First-principles data

Within r2SCAN meta-GGA, a (100)-oriented Pt5Cu surface (C2/m, monoclinic) (film 5.8 angstroms in thickness) (remark: doubtful) is found to have a density of states N(E) averaged over approximately EF ± 0.2 eV of 1.343 states/eV per atom. A (001)-oriented film of Sr3AgIn (t_film ≈ 11 Å, surface ∥ parent {110}_tet, Ga replacing the outermost In) was studied in HSE06 hybrid DFT (remark: doubtful), where its density of states N(E) averaged over approximately EF ± 0.2 eV equals 0.733 states/eV per atom. Within MS-PBEl, MgCu2In (Fm-3m, cubic) is found to have a density of states N(E) averaged over approximately EF ± 0.2 eV of 0.213 states/eV per atom and a mean Fermi speed of 12.67 10⁵ m/s. Within SG4, a (0001)-oriented Ag3InGa3 surface (P63/mmc, hexagonal) (film 9.5 angstroms in thickness) (remark: doubtful) is found to have a density of states N(E) averaged over approximately EF ± 0.2 eV of 0.348 states/eV per atom. Within r2SCAN+SOC, Gd2CoAl4Ge2 (I4/mmm, tetragonal) is found to have a density of states N(E) averaged over approximately EF ± 0.2 eV of 0.260 states/eV per atom, a maximum site-projected spin moment of 6.812 Bohr magnetons and a largest orbital moment magnitude on any atom of 0.012 Bohr magnetons. Within HSE12s, the (110) surface of La2RhSn4 (Amm2) (8.1 Å film) is found to have a density of states N(E) averaged over approximately EF ± 0.2 eV of 0.550 states/eV per atom. a (100)-oriented La2Pd2In surface (P4/mbm, tetragonal) (film 7.8 angstroms in thickness) was studied in r2SCAN+SOC (remark: doubtful), where its density of states N(E) averaged over approximately EF ± 0.2 eV equals 0.667 states/eV per atom. Within DFT-LDA, a (001)-oriented Ba2AgO4 surface (I4/mmm, tetragonal) (film 19.3 angstroms in thickness) is found to have a density of states N(E) averaged over approximately EF ± 0.2 eV of 0.555 states/eV per atom. Within r2SCAN meta-GGA, a (101)-oriented film of TiAg (roughly 14 Å in thickness, outermost Ag sites occupied by Cd) is found to have a density of states N(E) averaged over approximately EF ± 0.2 eV of 0.621 states/eV per atom. Within r2SCAN+SOC, a (100)-oriented Au2CuSn3 surface (C2/m, monoclinic) (film 6.5 angstroms in thickness) is found to have a density of states N(E) averaged over approximately EF ± 0.2 eV of 0.425 states/eV per atom. Within HISS, the (100) surface of Ti2NbAl5 (I4/mmm) (5.9 Å film) is found to have a density of states N(E) averaged over approximately EF ± 0.2 eV of 0.384 states/eV per atom. a (11-20)-oriented Hf2ZrNbN3 surface (R3m, rhombohedral) (film 4.8 angstroms in thickness) was studied in DFT-LDA, where its density of states N(E) averaged over approximately EF ± 0.2 eV equals 0.706 states/eV per atom. Within MS-B86bl, the (11-20) surface of PtPdSi4 (R-3m) (6.1 Å film) is found to have a density of states N(E) averaged over approximately EF ± 0.2 eV of 0.341 states/eV per atom. Within r2SCAN meta-GGA, a (10-10)-oriented Ca2VIr3 surface (P63/mmc, hexagonal) (film 9.5 angstroms in thickness) is found to have a density of states N(E) averaged over approximately EF ± 0.2 eV of 0.641 states/eV per atom. Within DFT (PBEsol), a (11-20)-oriented TiCrAlC surface (P-6m2, hexagonal) (film 7.3 angstroms in thickness) is found to have a density of states N(E) averaged over approximately EF ± 0.2 eV of 0.720 states/eV per atom, an electron spin polarization in an energy window around EF of 9.84 % and a maximum site-projected spin moment of 1.000 Bohr magnetons. The (010) surface of MgRh2Zn3 (P21/m) (8.1 Å film) was studied in HSE06 hybrid DFT, where its density of states N(E) averaged over approximately EF ± 0.2 eV equals 0.278 states/eV per atom. Within DFT (PBEsol), CaBi (P63/mmc) is found to have a density of states N(E) averaged over approximately EF ± 0.2 eV of 0.342 states/eV per atom and a mean Fermi speed of 7.720 10⁵ m/s. a (100)-oriented Nb2PdSi2 surface (P4/mbm, tetragonal) (film 12.8 angstroms in thickness) was studied in DFT (PBEsol), where its density of states N(E) averaged over approximately EF ± 0.2 eV equals 0.745 states/eV per atom. The (110) surface of Sc5Sb4S (I4/mmm) (11.4 Å film) was studied in HSE03, where its density of states N(E) averaged over approximately EF ± 0.2 eV equals 0.221 states/eV per atom. Within r2SCAN+rVV10, MgScZn3 (Cmcm, orthorhombic) is found to have a density of states N(E) averaged over approximately EF ± 0.2 eV of 0.485 states/eV per atom. A (010)-oriented film of FeCoSi (roughly 7 Å in thickness, outermost Co sites occupied by Hf) was studied in HSE06 hybrid DFT, where its density of states N(E) averaged over approximately EF ± 0.2 eV equals 0.400 states/eV per atom, its electron spin polarization in an energy window around EF equals -9.45 % and its maximum site-projected spin moment equals 2.971 Bohr magnetons. Within HSE06 hybrid DFT, the (110) surface of Pd3Se (Cmcm) (9.1 Å film) is found to have a density of states N(E) averaged over approximately EF ± 0.2 eV of 0.329 states/eV per atom. a (311)-oriented Ir2Si surface (Fm-3m, cubic) (film 11.8 angstroms in thickness) was studied in HSEsol, where its density of states N(E) averaged over approximately EF ± 0.2 eV equals 0.486 states/eV per atom. a (110)-oriented Ca4YIn5 surface (P4/mmm, tetragonal) (film 10.7 angstroms in thickness) was studied in DFT (PBEsol) (remark: doubtful), where its density of states N(E) averaged over approximately EF ± 0.2 eV equals 0.698 states/eV per atom.